{"compound": "Pb2SnS4", "space_group": "Cmmm", "method": "r2SCAN+rVV10", "valence-band separation Ev1 − Ev2 [eV]": 1.45}
{"compound": "K3AlSe3", "space_group": "P21/c", "method": "r2SCAN+rVV10", "valence-band separation Ev1 − Ev2 [eV]": 0.00}
{"compound": "tetragonal CsAuI3 perovskite", "space_group": "I4/mmm", "method": "r2SCAN+rVV10", "valence-band separation Ev1 − Ev2 [eV]": 0.39}
{"compound": "Na4NdHo3Te8", "space_group": "R-3m, no. 166", "method": "r2SCAN+rVV10", "valence-band separation Ev1 − Ev2 [eV]": 0.00}
{"compound": "C20H10N4O4", "space_group": "Cmce, no. 64", "method": "r2SCAN+rVV10", "valence-band separation Ev1 − Ev2 [eV]": 0.00}
{"compound": "ScNbIr2Sb2", "space_group": "Pmn2_1, no. 31", "method": "r2SCAN", "valence-band separation Ev1 − Ev2 [eV]": 0.30}
{"compound": "LiBaSb", "space_group": "P6_3/mmc, no. 194", "method": "r2SCAN+rVV10", "valence-band separation Ev1 − Ev2 [eV]": 0.00}
{"compound": "Ba6Bi2AsN", "space_group": "P2_1/c, no. 14", "method": "r2SCAN+rVV10", "valence-band separation Ev1 − Ev2 [eV]": 0.00}
{"compound": "Sm2SCl4", "space_group": "C2/c, no. 15", "method": "r2SCAN", "valence-band separation Ev1 − Ev2 [eV]": 0.00}
{"compound": "BaBi2Al4O12", "space_group": "I4/m, no. 87", "method": "r2SCAN", "valence-band separation Ev1 − Ev2 [eV]": 0.17}
{"compound": "Tl3Sb2AsTe6", "space_group": "C2/m", "method": "r2SCAN+rVV10", "valence-band separation Ev1 − Ev2 [eV]": 0.57}
{"compound": "skinnerite (Cu3SbS3)", "method": "r2SCAN", "valence-band separation Ev1 − Ev2 [eV]": 0.04}
{"compound": "BaAc2ZnO5", "space_group": "I4/mcm, no. 140", "method": "r2SCAN", "valence-band separation Ev1 − Ev2 [eV]": 0.00}
{"compound": "KCaLaCl6", "space_group": "P-31c, no. 163", "method": "r2SCAN+rVV10", "valence-band separation Ev1 − Ev2 [eV]": 0.00}
{"compound": "Fr2Bi2O5", "space_group": "P1, no. 1", "method": "r2SCAN", "valence-band separation Ev1 − Ev2 [eV]": 0.46}
{"compound": "Na2VO2(PO4)", "space_group": "P2_1/c, no. 14", "method": "r2SCAN", "valence-band separation Ev1 − Ev2 [eV]": 0.00}